DFT results

| Compound | Symmetry | Case | Functional | Cell volume per atom [Å³/atom] |
|---|---|---|---|---|
| triclinic Ni2Pd2Au3In2 | P-1 | P-1 configuration, 57% heteroatomic pairs | MACE-MPA-0 (machine-learned potential) | 16.3 |